Simulation summary

When CuCo3S8 (No. 148) is calculated with HSE06 hybrid DFT, the mean density of states in a window of roughly ±0.4 eV centred on E_F is 0.319 states/eV per atom.